{"compound": "MgAg4", "space_group": "Immm", "method": "r2SCAN", "Ag 4d contribution to N(EF) in states per eV per Ag atom": 0.034}
{"compound": "Ba₂MgMo₄O₁₀(SeO₃)₄", "space_group": "P1, triclinic", "method": "r2SCAN+U", "second-order elastic constant C45 [GPa]": 0.3, "second-order elastic constant C46 [GPa]": 0.3, "second-order elastic constant C56 [GPa]": 0.9}
{"compound": "Mo-Ga-Al compound MoGaAl₄", "space_group": "Cmc2₁, orthorhombic", "method": "r2SCAN", "absorption cross section per particle volume (C_abs/V) for a small sphere immersed in water, 400 to 700 nm [μm²/μm³]": 7.9, "absorption cross section per particle volume (C_abs/V) for a small sphere immersed in water, 700 to 1350 nm [μm²/μm³]": 3.5}
{"compound": "rubidium scandium fluoride Rb₂ScF₅", "space_group": "C2/m, monoclinic", "method": "r2SCAN", "second-order elastic constant C11 [GPa]": 69.8, "second-order elastic constant C12 [GPa]": 26.8, "second-order elastic constant C13 [GPa]": 17.4, "second-order elastic constant C22 [GPa]": 67.3, "second-order elastic constant C23 [GPa]": 18.5, "second-order elastic constant C33 [GPa]": 51.1}
{"compound": "cesium silver gold bromide Cs₆AgAu₂Br₃", "space_group": "C2/m, monoclinic", "method": "r2SCAN+rVV10", "Cs–Br nearest-neighbor distance [Å]": 3.56, "Cs–Au nearest-neighbor distance [Å]": 3.61, "Cs–Ag nearest-neighbor distance [Å]": 3.67}
{"compound": "Nb-Co-Ru compound NbCoRu", "space_group": "C2/m, monoclinic", "method": "r2SCAN", "average volume per atom [Å³ per atom]": 14}
{"compound": "NaPdTeO₆", "space_group": "P3̄1c, trigonal", "method": "r2SCAN", "main component Vzz of the EFG tensor at Na [×10²¹ V/m²]": -0.42, "Na quadrupolar asymmetry parameter ηQ": 0.00, "magnitude of the Na quadrupole coupling constant [MHz]": 1.05, "highest ν_NQR(Na) [MHz]": 0.527, "main component Vzz of the EFG tensor at Te [×10²¹ V/m²]": 6.37, "Te quadrupolar asymmetry parameter ηQ": 0.00}
{"compound": "titanium aluminum antimonide Ti₁₀AlSb₅", "space_group": "I422, tetragonal", "method": "r2SCAN", "average volume of titanium atoms by Bader partitioning [Å³]": 12.9, "average volume of aluminum atoms by Bader partitioning [Å³]": 17.6, "average volume of antimony atoms by Bader partitioning [Å³]": 28.7}
{"compound": "C12H15N3O4", "space_group": "P1", "method": "r2SCAN+rVV10 shifted to the HSE06 gap", "n(0)": 1.74, "high-frequency dielectric constant": 3.02, "n at 589 nm": 1.79, "birefringence in the long-wavelength limit": 0.411, "refractive-index anisotropy at 589 nm": 0.482, "Abbe number": 20}
{"compound": "Rb₂Ag(SCN)₃", "space_group": "P2₁/c, monoclinic", "method": "r2SCAN shifted to the HSE06 gap", "n(0)": 1.80, "high-frequency dielectric constant": 3.25, "n at 589 nm": 1.85, "birefringence in the long-wavelength limit": 0.046, "refractive-index anisotropy at 589 nm": 0.054, "Abbe number": 23}
{"compound": "cesium lead manganese chloride Cs₂PbMnCl₆", "space_group": "Fm3̄m, cubic", "method": "HSE06", "highest Mn on-site moment magnitude within atom-centered spheres [Bohr magnetons]": 4.47}
{"compound": "Ba₂Ag(PO₄)₂", "space_group": "C2/m, monoclinic", "method": "r2SCAN", "B/G": 2.57, "longitudinal sound velocity [km s⁻¹]": 4.65, "vt [km s⁻¹]": 2.35, "mean sound velocity vm [km s⁻¹]": 2.64, "Debye temperature θD [K]": 307, "κph,min [W m-1 K-1]": 0.80}
{"compound": "Ca-Sc-Pt compound CaSc₂Pt₂", "space_group": "I4/mmm, tetragonal", "method": "r2SCAN", "remark": "metallic, and in good metals electrons carry most of the heat", "B/G": 4.01, "longitudinal sound velocity [km s⁻¹]": 3.95, "vt [km s⁻¹]": 1.71, "mean sound velocity vm [km s⁻¹]": 1.93, "Debye temperature θD [K]": 204, "κph,min [W m-1 K-1]": 0.52}
{"compound": "lanthanum gold gallium germanide La₂Au₄Ga₃Ge", "space_group": "P4̄m2, tetragonal", "method": "r2SCAN", "Au–Ga nearest-neighbor distance [Å]": 2.52, "Au–Ge nearest-neighbor distance [Å]": 2.61, "La–Au nearest-neighbor distance [Å]": 3.41}
{"compound": "Sr-Pd-Ga compound SrPdGa₃", "space_group": "Cmcm, orthorhombic", "method": "r2SCAN", "reflectance (λ = 450 nm) [%]": 49, "reflectance (λ = 550 nm) [%]": 61, "reflectance (λ = 633 nm) [%]": 64, "reflectance (λ = 650 nm) [%]": 63}
{"compound": "C₁₀H₄Br₄N₂", "space_group": "P1̄, triclinic", "method": "r2SCAN+rVV10", "C–H nearest-neighbor distance [Å]": 1.08, "C–N nearest-neighbor distance [Å]": 1.31, "NN C–C separation [Å]": 1.38, "C–Br nearest-neighbor distance [Å]": 1.89}
{"compound": "KCrSn2Cl8", "space_group": "P-1", "method": "r2SCAN+U+rVV10 shifted to the HSE06 gap", "n(0)": 1.99, "high-frequency dielectric constant": 3.94, "n at 589 nm": 2.06, "birefringence in the long-wavelength limit": 0.080, "refractive-index anisotropy at 589 nm": 0.097, "Abbe number": 17}
{"compound": "HfRh3Ge2", "space_group": "P63/mmc", "method": "r2SCAN", "Hf 5d contribution to N(EF) in states per eV per Hf atom": 0.47, "Rh 4d contribution to N(EF) in states per eV per Rh atom": 0.20, "Ge 4s contribution to N(EF) in states per eV per Ge atom": 0.024, "Ge 4p contribution to N(EF) in states per eV per Ge atom": 0.14}
{"compound": "erbium rhenium boride Er₂ReB₆", "space_group": "Pbam, orthorhombic", "method": "r2SCAN", "absorption cross section per particle volume (C_abs/V) for a small sphere immersed in water, 400 to 700 nm [μm²/μm³]": 10, "absorption cross section per particle volume (C_abs/V) for a small sphere immersed in water, 700 to 1350 nm [μm²/μm³]": 5.9}
{"compound": "cadmium platinum oxide Cd₂Pt₃O₈", "space_group": "R3̄m, rhombohedral", "method": "r2SCAN shifted to the HSE06 gap", "photon energy hν at the 1 per micron onset of direct absorption [eV]": 3.38, "calculated optical absorption onset relative to Eg [eV]": 0.06, "photon energy hν at the 10 per micron onset of direct absorption [eV]": 3.79, "linear absorption coefficient (direct transitions, 589 nm) [per μm]": 0.00, "η_max of an ideal 0.5 μm thick solar cell (direct transitions only) [%]": 1.7}
{"compound": "AlF3", "space_group": "Cmmm", "method": "r2SCAN", "valence-band separation Ev1 − Ev2 [eV]": 0.07}
{"compound": "A15 Mo₃Pt", "space_group": "Pm3̄n, cubic", "method": "r2SCAN", "absorption cross section per particle volume (C_abs/V) for a small sphere immersed in water, 400 to 700 nm [μm²/μm³]": 8.0, "absorption cross section per particle volume (C_abs/V) for a small sphere immersed in water, 700 to 1350 nm [μm²/μm³]": 2.8}
{"compound": "Mg-Rh-Cu compound Mg₂RhCu₃", "space_group": "R3̄m, rhombohedral", "method": "r2SCAN", "real part of the dielectric function at 633 nm": -11, "Im(ε) at 633 nm": 24}
{"compound": "La₅Ge₂Sb", "space_group": "I4/mcm, tetragonal", "method": "r2SCAN", "magnitude of the La spin magnetic moment with spin-orbit coupling [Bohr magnetons]": 0.27, "net spin moment μS from a spin-orbit calculation [μB per formula unit]": 3.66}
{"compound": "Ca₆Sn₂NH", "space_group": "Fm3̄m, cubic", "method": "r2SCAN", "formation energy from the elements [eV/atom]": -0.9}
{"compound": "SnGeSb₂", "space_group": "R3̄m, rhombohedral", "method": "r2SCAN+rVV10", "CIELAB lightness L*": 95, "a* (CIELAB colour)": 0.00, "b*": 0.00, "C*": 0.00}
{"compound": "Li4Ba3As4", "space_group": "Immm", "method": "r2SCAN", "average volume of lithium atoms by Bader partitioning [Å³]": 4.1, "average volume of barium atoms by Bader partitioning [Å³]": 27.7, "average volume of arsenic atoms by Bader partitioning [Å³]": 42.1}
{"compound": "scandium tungsten carbide Sc₂W₂C₃", "space_group": "C2/m, monoclinic", "method": "r2SCAN", "interband contribution to ε2 at 0.5 eV": 48, "interband contribution to ε2 at 0.75 eV": 36, "interband contribution to ε2 at 1 eV": 28, "interband contribution to ε2 at 1.25 eV": 20, "interband contribution to ε2 at 1.5 eV": 18, "interband contribution to ε2 at 2 eV": 17}
{"compound": "Y-Rh-Pt-In compound Y₃RhPt₂In₃", "space_group": "P6̄2m, hexagonal", "method": "r2SCAN", "real part of the dielectric function at 633 nm": 2.6, "Im(ε) at 633 nm": 16}
{"compound": "Y-Mg-Al compound YMgAl", "space_group": "P6₃/mmc, hexagonal", "method": "r2SCAN", "interband contribution to ε2 at 3 eV": 17, "interband contribution to ε2 at 5 eV": 6.0}
{"compound": "Li₃BiO(OH)₄·2H₂O", "space_group": "P1̄, triclinic", "method": "r2SCAN+rVV10", "mean Bader effective charge QB of Li [e]": 0.91, "mean Bader effective charge QB of Bi [e]": 1.87, "mean Bader effective charge QB of O [e]": -1.34, "mean Bader effective charge QB of H [e]": 0.60}
{"compound": "Cs3VF6", "space_group": "R-3m", "method": "r2SCAN+U", "V–F nearest-neighbor distance [Å]": 1.95, "Cs–F nearest-neighbor distance [Å]": 2.89}